First-principles data

According to HSE06, hexagonal SnAl3PdMg3Ge (P-6, #174) has an incompressibility of 74 GPa.

According to r2SCAN+SOC, Pb_V in A15 IrV3 (substitution level 1/24) has an energy of substitution of 2.92 eV.

At the SevenNet-l3i5 (machine-learned potential) level, a (110)-oriented thortveitite-type Sc2Ge2O7 surface (C2/m, #12) (15.4-Å-thick slab) shows a surface energy per unit area of 0.81 J/m2.

According to r²SCAN, neutral V_Al (14-fold site) in orthorhombic Al8Cu4Yb (Immm, #71) (26 atoms per supercell) has a mean outward relaxation of the nearest neighbours around the defect of -0.020 Å and a largest host-atom relaxation distance of 0.077 Å.

At the LDA level, the (0001) surface of hexagonal YH3O3 (P63/m) (8.7 Å film) shows a surface energy per unit area of 1.03 J/m2.

At the HSE06 level, the (100) surface of PdPb2 (I4/mcm) (13.8 Å film) (remark: doubtful: it includes the strain energy of another functional's geometry) shows a surface energy per unit area of 0.56 J/m2.

According to GGA-PBEsol, the (010) surface of In5N2AsSb2 (Cm) (4.0 Å film) has a surface energy per unit area of 0.38 J/m2.

At the r2SCAN+SOC level, tetragonal Al5W2Ti (P4/mmm, #123) shows a density of electronic states g(E) within roughly 0.4 eV on either side of the Fermi level of 0.564 states/eV per atom.

At the PBEsol+SOC level, Ti_In in monoclinic AlGaInSb3 (P2, #3) (substitution level 1/4) shows a total magnetic moment per cell of 0.992 Bohr magnetons, a maximum local spin moment of 0.798 Bohr magnetons and a maximum magnitude of the site-projected orbital moment of 0.038 Bohr magnetons.

At the AM05 level, the (100) surface of LaRhAsO (P4/nmm) (8.2 Å film) shows a density of electronic states g(E) within roughly 0.2 eV on either side of the Fermi level of 0.234 states/eV per atom.

At the r²SCAN level, a (10-10)-oriented trigonal Zn3ZrY2 surface (P-3m1, #164) (4.2-Å-thick slab) shows an electron work function of 3.09 eV.

At the r2SCAN+rVV10 level, a (11-20)-oriented rhombohedral Ni4PdCo2 surface (R-3m, #166) (3.8-Å-thick slab) shows an electron work function of 4.45 eV.

At the GGA-PBEsol level, a neutral H interstitial in Mg4AlSn (P4/mmm) (24-atom cell) shows a density of electronic states g(E) within roughly 0.4 eV on either side of the Fermi level of 0.305 states/eV per atom.

At the PET-OMat-S (machine-learned potential) level, a (101)-oriented tetragonal Ru3Nb2Ti surface (P4/mmm, #123) (11.6-Å-thick slab) shows a surface energy per unit area of 2.37 J/m2.

According to r²SCAN, a neutral C interstitial in Ru5Pt7 (Cm) (36-atom cell) has a largest host-atom relaxation distance of 0.154 Å.

According to SevenNet-l3i5 (machine-learned potential), a (11-20)-oriented trigonal Ga2Pt2CaBa surface (P-3m1, #164) (8.8-Å-thick slab) has a surface energy per unit area of 0.59 J/m2.

At the GGA-PBEsol level, the (110) surface of RhCo2Ni2Al5 (P4/mmm) (8.1 Å film) shows an electron work function of 4.86 eV.

According to HSE06, Ge3GaSi32 (Fmm2) has a computed largest spacing between adjacent energy levels near the Fermi level of 0.641 eV and a computed energy gap between occupied and unoccupied states of 0.000 eV.

According to r²SCAN, a neutral Sb vacancy in Sr2Au2Sb (C2/m) (30-atom cell) has a density of electronic states g(E) within roughly 0.4 eV on either side of the Fermi level of 0.373 states/eV per atom.

According to HISS+SOC, monoclinic PbGe3Se4 (Pm, #6) (remark: doubtful: it includes the strain energy of another functional's geometry) has an E_mix (ref. GeSe and PbSe, both R-3m) of 28.40 meV/atom.

According to vdW-DF3-opt1, a (11-20)-oriented hexagonal BiSnCs surface (P6_3mc, #186) (9.2-Å-thick slab) has a CBM depth below vacuum of 3.07 eV.

According to GGA-PBEsol, alpha-NiS (P6_3/mmc, #194) (ε_biaxial = -1.5%, strain plane (0001)) has a length of lattice vector a of 3.355 Å and a c lattice constant of 5.154 Å. Experiment gives unstrained NiS (β, NiAs type, P63/mmc) a = 3.438, c = 5.348 Å (prepared at 700 °C, X-ray powder diffraction).

At the r2SCAN+rVV10 level, a (101)-oriented tetragonal Ga10PdSr2 surface (I4/mmm, #139) (12.9-Å-thick slab) (remark: doubtful) shows a density of electronic states g(E) within roughly 0.2 eV on either side of the Fermi level of 0.305 states/eV per atom.

According to PBEsol+D3(BJ), a (100)-oriented α-Mg2C3 surface (15.8-Å-thick slab) has a CBM depth below vacuum of 3.43 eV.

According to WC, tetragonal MgK2GeS4 (I-42m, #121) has a mh* (harmonic average over directions) of 1.628 mₑ.

According to r²SCAN, trigonal ordered Cd0.5Hg0.5Te (P3m1, #156) has a computed energy gap between occupied and unoccupied states of 0.194 eV.

According to PBEsol+DMFT, neutral V_Ti in orthorhombic MnTiO4 (Cccm, #66) (36 atoms per supercell) has a largest local d moment surviving at long times in the paramagnet of 2.902 Bohr magnetons and a largest equal-time local magnetic moment of any d shell of 3.122 Bohr magnetons.

At the r²SCAN level, a nanosheet of Mn2GeI6 shows a maximum local spin moment of 4.645 Bohr magnetons.

According to LDA, a (100)-oriented tetragonal Al4PAs2Sb surface (I-42m, #121) (14.4-Å-thick slab) has an ionization energy of 5.16 eV.

According to GGA-PBEsol, the (11-20) surface of TiSiC2 (P3m1) (6.5 Å film) has an ionization energy of 4.33 eV.

At the vdW-DF2 level, In substituting for Ge in V7Ge (Pm-3) (1 in 4) (remark: doubtful: it includes the strain energy of another functional's geometry) shows an energy of substitution of 1.83 eV.

At the r²SCAN level, neutral V_Zr in cubic ZrBa2GeO6 (Fm-3m, #225) (40 atoms per supercell) (remark: doubtful: the moment doesn't fit the electron count, so bands are partly filled on this k-mesh) shows a total magnetic moment per cell of 3.336 Bohr magnetons and a maximum local spin moment of 0.311 Bohr magnetons.